[HSE06 on r2SCAN geometries (VASP)] silicon carbide [P63mc], substitutional Se on the Si site at the (3,1) single Shockley stacking fault on the (0001) plane, 4H phase, Zhdanov symbol read toward the Si-terminated face, defect charge 0, with respect to its quasi-cubic bulk site (remark: not checked against measurements; a lower structure may be missing): site energy at 0.9 Å from the fault center toward the anion face (cubic stacking) = 0.105 eV, site energy ΔE in a hexagonal (h) stacking environment, 1.6 Å from the centre of the planar defect towards the cation-terminated face = 0.144 eV, site energy ΔE in a hexagonal (h) stacking environment, 4.1 Å from the centre of the planar defect towards the cation-terminated face = -0.061 eV
[HSE06 on r2SCAN geometries (VASP)] gallium arsenide [F-43m], substitutional Al solute on the Ga site at a coherent (111) twin boundary, rotation twin, charge state 0, relative to the same site in the bulk (remark: not checked against measurements): site energy at 1.2 Å from the fault center toward the anion face (hexagonal stacking) = -0.001 eV, segregation energy in a cubic-stacked layer 2.0 Å from the fault centre towards the cation face = -0.009 eV
[PBEsol on rescaled r2SCAN geometries (VASP)] GaP [F-43m], Sb on P's site at the intrinsic stacking fault on (111), charge 0, relative to its site in the bulk (remark: not checked against measurements): site energy at 0.4 Å from the fault center toward the anion face (hexagonal stacking) = -0.037 eV, site energy ΔE in a hexagonal (h) stacking environment, 2.8 Å from the centre of the planar defect towards the cation-terminated face = -0.028 eV
[PBEsol on rescaled r2SCAN geometries (VASP)] Si [Fd-3m], Tl on Si's site at the extrinsic stacking fault on (111), charge -1, relative to its site in the bulk (remark: not checked against measurements): E_seg (cubic stacking, 1.2 Å from the fault midplane) = -0.021 eV, relative energy of the site with local hexagonal stacking at a distance of 2.0 Å from the middle of the fault = -0.077 eV, relative energy of the site with local hexagonal stacking at a distance of 4.3 Å from the middle of the fault = -0.081 eV